formula, symmetry, functional, magnetic moment [μB/atom]
HgIn, P4/mmm, r²SCAN, 0.00